- Ge1 O6 Si2 [C222, orthorhombic]: WC (remark: doubtful: it includes the strain energy of another functional's geometry) energy of mixing from SiO2 and GeO2 in the P6222 structure 3.384 meV/atom